DFT results

GeO2S2Sr2 (C2/m) by GGA-PBEsol => bulk elastic modulus 71 GPa
Au2N4TeSe (P-1), P-1 order with 67% unlike pairs by r2SCAN+D3(BJ) => ΔEf -0.02 eV/atom
NbRh2Co (P4/mmm) by GGA-PBEsol => bulk elastic modulus 274 GPa
Sr2MgGeN (P21/m) by HSE12s => calculated electronic band gap 0.00 eV